Simulation summary

We ran rigid-ion Morse (force field) on rhombohedral BaTiO3 (uniaxially strained by +3% along [0001]) (remark: doubtful) and found that its strain energy is 10.70 meV/atom and its uniaxial tensile stress (negative in compression) is 8.836 GPa.